Sc3Mn2IrSn2Ge in Pm, no. 6 by N12 → net spin moment 0.56 μ_B/atom
intermetallic V4Mo in R-3m, no. 166, (0001) face, 8.7 Å slab by r2SCAN+SOC → E_surf 3.17 J/m^2
Na4AlGaF10 in C2/m by DFT-r2SCAN (remark: doubtful) → harmonic mean of the directional hole effective masses 3.800 m0
Ir3WO8 (iridium tungsten oxide) in Immm, no. 71 by PET-OMat-S (machine-learned potential) → cell volume per atom 11.2 A^3/atom
intermetallic Sr2MgIn7 in P-4m2, no. 115, neutral Sr(Mg) defect, supercell of 40 atoms by DFT-r2SCAN → average nearest-neighbor outward relaxation at the defect site 0.235 angstrom, largest displacement of a host atom 0.263 angstrom
BaAu2SnSeS3 in P1, no. 1 by DFT-PBEsol → electron effective mass 0.40 m0
Ti4MoIr3 in I4/mmm, (100) surface, 10.9 Å film by DFT (LDA) (remark: doubtful: it includes the strain energy of another functional's geometry) → E_surf 2.85 J/m^2
intermetallic Fe2Co3Pd3 in P-1, no. 2 by DFT-PBEsol → DOS within ~0.4 eV of EF 1.049 states/eV per atom, degree of spin polarisation around EF -65.65 %, maximum spin magnetic moment on a single atom 2.777 μB
Ca4CuSe5 in Immm by PBEsol+DMFT → largest lasting magnetic moment of any d shell in the paramagnetic regime 0.054 μB, max. instantaneous d moment 0.412 μB, mass enhancement factor 1.017
α-tellurium(IV) oxide in P41212, no. 92, Hf(Te) defect, 1 out of 8 by DFT-HSE06 (remark: doubtful: it includes the strain energy of another functional's geometry) → energy of substitution -7.48 eV
Sc3InAl2N6 (scandium indium aluminum nitride) in Pm, no. 6, Pb(Sc) defect (site 2 of 3), 1 out of 12 by DFT-r2SCAN → lattice parameter a 5.398 angstrom, b lattice parameter 3.119 angstrom, c lattice constant 7.676 angstrom, avg. dopant–NN distance (6 neighbors) 2.393 angstrom, lattice volume change on a per-atom basis 1.863 %
Mg2LaSnGe in I4mm, (100) surface, 13.2 Å film by DFT-HSE06 → calculated bandgap energy 0.00 eV
Fe2CoSnN (iron cobalt tin nitride) in P4/mmm, no. 123, neutral V(Fe) defect, supercell of 30 atoms by DFT-PBEsol → degree of spin polarisation around EF -16.89 %, total magnetic moment per cell 17.87 μB, maximum spin magnetic moment on a single atom 1.513 μB
double perovskite Rb2NaInF6, neutral Rb(i) defect, 30-atom simulation cell, with respect to the elemental phases by DFT-PBEsol → E_form 3.06 eV
Chevrel-phase Mo3S4, Se(S) defect (3-fold site), 1 out of 16 by PET-OMat-S (machine-learned potential) → energy of substitution 0.24 eV
Ca3NiIn3Ge2 (calcium nickel indium germanide) in P-62m, no. 189 by PET-OMat-S (machine-learned potential) → C44 42.86 GPa, VRH Poisson's ratio 0.245, aggregate compressional wave velocity VP 4.130 km/s, polycrystalline transverse sound velocity 2.401 km/s, Debye temperature from elastic constants 278.7 K
KCuF3 in Pm-3m, neutral Cu vacancy, 40-atom cell, from the pure elements by r2SCAN+rVV10 → E_form 2.14 eV
CdHg2Zn2S5 (cadmium mercury zinc sulfide) in R3m, no. 160, (11-20) face, 6.0 Å slab by PBEsol+D3(BJ) → E_vac − E_CBM 4.05 eV
SrCu2O3 (strontium copper oxide) in Cmmm, no. 65, N(O) defect (3-fold site), 1 out of 18 by SCAN+rVV10 → DOS within ~0.4 eV of EF 0.321 states/eV per atom
diindium selenide in C2/m, no. 12, (1 1 0) face, 7.8 Å slab by SOGGA → DOS within ~0.2 eV of EF 0.250 states/eV per atom
yttrium selenide fluoride in Pnma, no. 62, S(Se) defect, 1 out of 8 by BEEF-vdW → calculated largest Eg near the Fermi energy 2.534 eV, calculated E_gap (HOMO-LUMO) 2.534 eV
intermetallic Pt4Cu5 in I4/mmm, no. 139 by MEAM (force field) (remark: without LO-TO splitting) → ω_max(Γ) 188 cm⁻¹
W3P (tungsten phosphide) in C2, no. 5, As(P) defect, 1 out of 8 by SOGGA → DOS within ~0.4 eV of EF 0.593 states/eV per atom
InGa3Se3S in Pm, no. 6, isolated sheet, 2 layers thick by PBEsol+D3(BJ) (remark: doubtful) → ionization energy 5.50 eV
intermetallic Zr4NbZn3 in P4/mmm, no. 123, Cr(Nb) defect, 1 out of 4 by DFT-PBEsol → energy of substitution 0.34 eV
In4NP3 in P3m1, no. 156, (11-20) face, 10.0 Å slab by r2SCAN+D3(BJ) → E_vac − E_CBM 4.47 eV
Hf4ZrS5Se5 in Cm, no. 8, isolated sheet, 2 layers thick by r2SCAN+D3(BJ) (remark: doubtful) → E_vac − E_CBM 5.02 eV
ruthenia in C2/m, no. 12, (1 1 0) face, 9.0 Å slab by DFT-r2SCAN → mean distance to the closest neighbouring atom 1.886 angstrom, geometric slab thickness excluding atomic radii 8.588 angstrom, shortest interatomic distance 1.812 angstrom
ScIn2Hf4N7 (scandium indium hafnium nitride) in C2/m, no. 12, Ge(In) defect, 1 out of 4 by DFT-r2SCAN → DOS within ~0.4 eV of EF 0.168 states/eV per atom
NaBeP (sodium beryllium phosphide) in P4/nmm, no. 129, (1 0 0) face, 5.6 Å slab by HSE06+BSE → binding energy of the first direct exciton 0.867 eV
NaAg3ZrSe2S2 in Cmm2, no. 35 by DFT-PBEsol → mean electronic dielectric constant ε∞ 5.764, long-wavelength index of refraction (isotropic average) 2.401
L10 NiFe in P4/mmm, Ge substituting for Fe, 1 in 16 by DFT-r2SCAN → energy of substitution -0.13 eV